Crystal	System	Theory	Remark	Initial-state oxygen 1s core-electron binding energy minus its mean value in the film without defects [eV]	Defect-induced initial-state shift in the O 1s binding energy of the same atom [eV]
reduced-density amorphous InGaZnO4 (ρ = 4.75 g cm⁻³)	O atom (bonded to 2 In and 1 Ga; 3.12 Å from the defect) at an O vacancy (charge 0; the missing O was bonded to 1 In, 1 Ga and 1 Zn; nearest metals In at 1.7 Å, Ga at 1.7 Å, Zn at 2.4 Å, Ga at 3.0 Å and Zn at 3.7 Å)	DFT (r2SCAN)	not checked against measurements; a learned potential made the glass; with the core hole its sign may differ	-0.13	-0.01